Crystal, System, Method, Remark, Characteristic distance from C to its nearest C neighbour [angstrom], Typical interatomic distance from carbon to the closest ruthenium [angstrom], Typical interatomic distance from carbon to the closest tantalum [angstrom], Characteristic distance from Ru to its nearest Ru neighbour [angstrom], Typical interatomic distance from ruthenium to the closest tantalum [angstrom], Characteristic distance from Ta to its nearest Ta neighbour [angstrom]
amorphous Ru₃₆Ta₅₄C₁₀ (a-Ru₃₆Ta₅₄C₁₀), melt-and-quench method, DFT (PBEsol), a learned potential made the glass, 3.32, 2.18, 2.12, 2.67, 2.54, 2.83